| compound | system | theory | remark | ΔBE(Zn 2p) relative to the Zn mean in the defect-free film [eV] |
|---|---|---|---|---|
| a-InGaZnO<sub>4</sub> | Zn atom (neighbours O at 1.90, 1.96 and 1.98 Å; nearest metal Zn at 3.14 Å; 2.8 Å from the defect) at interstitial H (charge +1; as a hydroxyl; nearest metals Zn at 2.3 Å, Ga at 2.4 Å, Zn at 2.8 Å, In at 3.0 Å and Ga at 3.1 Å) | r2SCAN ΔSCF | not checked against measurements; a learned potential made the glass; the structure isn't a minimum in HSE06; includes a lasting rearrangement of the glass; without the cell's charged background, about 0.2 eV higher per unit of positive charge | 0.62 |